Calculated properties

Formula	Symmetry	System	Theory	Remark	Energy of substitution [eV]
GaZnHf<sub>4</sub>	P4/mcc	substitutional Cd impurity at the Ga site, 1 in every 4 substituted	r2SCAN+SOC	doubtful: it includes the strain energy of another functional's geometry	1.95
SrP4	P-1	Ca substituting for Sr, 1 in 6	r2SCAN+D3(BJ)	-	-0.04
L12-ordered CuAu<sub>3</sub>	-	substitutional Ge impurity at the Cu site, 1 in every 8 substituted	SCAN+rVV10	doubtful: it includes the strain energy of another functional's geometry	0.81
SnCa<sub>2</sub>O<sub>4</sub>	Pbam	substitutional Cd impurity at the Sn site, 1 in every 4 substituted	MS-B86bl	doubtful: it includes the strain energy of another functional's geometry	4.95